At the r²SCAN on HSE06 geometries level, Zn on Ga's site next to a vacancy of N in wurtzite GaN (P63mc) (charge +1, spin 1/2, about Cs symmetry) (remark: this charge is never the stable one) shows a net spin magnetization summed over all Ga sites of 0.55 electrons, a net spin magnetization summed over all N sites of 0.37 electrons and a net spin magnetization summed over all Zn sites of 0.08 electrons. At the PBEsol on HSE06 geometries level, Ga-site Mg adjacent to Ga-site Zn in beta-Ga2O3 (#12) (charge 0, spin 1, on the Ga site with 4 O at a mean 1.84 Å and the Ga site with 6 O at a mean 2.00 Å, about C1 symmetry) (remark: the ground state is unsure) shows a net spin magnetization summed over all Ga sites of -0.03 electrons, a net spin magnetization summed over all Mg sites of 0.00 electrons, a net spin magnetization summed over all O sites of 2.00 electrons and a net spin magnetization summed over all Zn sites of 0.03 electrons. According to r²SCAN on HSE06 geometries, Ga-site Zr in 3C-GaP (-1 charge state, spin-1, nearly tetrahedral (Td)) has a net spin magnetization summed over all Ga sites of 0.40 electrons, a net spin magnetization summed over all P sites of 0.54 electrons and a net spin magnetization summed over all Zr sites of 1.06 electrons.